Simulation summary

AlN(10-10), with one OH on each top Al and one H on each top N, after replacing 2.2 OH per nm² by F, lateral cell area of 0.93 nm² by HSE06//r2SCAN+rVV10 (remark: the starting surface has a lower form) → shift of the vacuum level from the unmodified surface (against the potential deep in the slab) 0.49 eV
bare m-HfO₂(001) + 8.5 HCl(ads)/nm² in a rearranged geometry, lateral cell area of 1.05 nm² by rev-vdW-DF2//r2SCAN+rVV10 (remark: a rebuilt layer, which a real surface needn't reach) → shift of the vacuum level from the unmodified surface (against the potential deep in the slab) 1.00 eV
Si(100)-(2×1), with one OH and one H on each dimer, and every OH on the same side of the row, after replacing 2.5 OH per nm² by F, 1.18 nm² cell by rev-vdW-DF2//r2SCAN+rVV10 (remark: r2SCAN+rVV10 missed its lab check on level shifts) → shift of the vacuum level from the unmodified surface (against the potential deep in the slab) 0.72 eV